Formula, Symmetry, Case, Theory, Work function [eV]
Hf₆C₅O(010) surface, #12, film 14.6 angstroms in thickness, HSE06, 3.6